Calculated properties

a-InGaZnO₄ (cooling rate 3 K/ps), In atom (neighbours O at 2.14, 2.14, 2.17, 2.20 and 2.23 Å; nearest metal Zn at 3.13 Å; 2.63 Å from the defect) at interstitial H (charge +1; as a hydroxyl; nearest metals Ga at 2.3 Å, Ga at 2.4 Å, In at 2.6 Å, Ga at 3.0 Å and Ga at 3.0 Å) | HSE06 ΔSCF on r2SCAN geometries (remark: not checked against measurements; a learned potential made the glass; without the cell's charged background, about 0.2 eV higher per unit of positive charge) | In 3d BE shift vs. mean In BE of the defect-free film 0.61 eV
F-terminated Si(110) (one F per surface Si atom), etch step (*Si)(*SiF)SiF2 + H(g) → (*Si)SiHF2 + *SiF• (H• breaking the Si-Si chain bond; once the site has reacted with 1 F2), simulation box with 1.25 nm² in-plane area | HSE06-D3(BJ)//r2SCAN+rVV10 with a CCSD(T) cluster correction (remark: not checked against measurements) | energy change on forming the product from the separated reactants -1.26 eV
a free-standing (101) film of 5 cation layers cut from tetragonal (P42/nmc) ZrO2, indexed on a 3.6 × 3.6 × 5.2 Å cell, with 3 H2O taken up on each face per 45 Å² cell | r2SCAN+rVV10 (remark: not checked against measurements; sensitive to the arrangement of H) | absolute value of the vacuum-level discontinuity across the film 0.00 eV | ionisation energy change ΔIE from the bare film (bulk band-edge reference, two-face average) -1.09 eV
reaction Al(CH3)3Cl* + TiCpCl2* → Ti(CH3)CpCl2* + Al(CH3)2Cl* on Al-terminated γ-TiAl(110) | harmonic transition-state theory on rev-vdW-DF2 (remark: this method missed its lab check on barriers; only an estimate, as no saddle converged) | log10 of the reverse rate coefficient in s⁻¹ per surface site at 300 °C, for unit coverages of the reacting species 2.3